Calculated properties

PBEsol+SOC gives Mn3PtAs (P-4m2) a computed band gap of 0.00 eV.